Calculations on Al1 O6 Sn2 Ta1 in Fm-3m, cubic with GGA-PBEsol yield an enthalpy of formation of -2.23 eV per atom.
Calculations on Al2 C1 S1 in I-42d, tetragonal with HSE yield an enthalpy of formation of -0.68 eV per atom.
Calculations on Cd4 Hg1 S1 Te4 in R3m, rhombohedral with HSE yield an enthalpy of formation of -0.54 eV per atom.
With r²SCAN, we obtain for As2 Cr1 Ti1 in Pmc21, orthorhombic (remark: doubtful) an enthalpy of formation of -0.72 eV per atom.
Calculations on ZnIn2GeAs4 in I-42m with HSE yield an enthalpy of formation of -0.29 eV per atom.
With r²SCAN, we obtain for Al4 Cu1 La2 Pd3 in P-4m2, tetragonal an enthalpy of formation of -0.78 eV per atom.
With r²SCAN, we obtain for Sb2 Sc3 Te1 in C2/c, monoclinic an enthalpy of formation of -1.22 eV per atom.
With r²SCAN, we obtain for Cu4 Rh1 Ta1 in F-43m, cubic an enthalpy of formation of -0.14 eV per atom.
Calculations on Cd1 F1 O2 Sb1 in P21/m, monoclinic with LDA (remark: doubtful: it includes the strain energy of another functional's geometry) yield an enthalpy of formation of -1.72 eV per atom.
With HSE, we obtain for Au8 Hf1 in I4/mmm, tetragonal (remark: doubtful: it includes the strain energy of another functional's geometry) an enthalpy of formation of -0.16 eV per atom.
With SevenNet-l3i5 (machine-learned potential), we obtain for Li3TeS3F in R3m an enthalpy of formation of -1.23 eV per atom.
With RPA@r²SCAN, we obtain for Ce1 Mg1 P2 Ru2 in P-3m1, trigonal an enthalpy of formation of -0.75 eV per atom.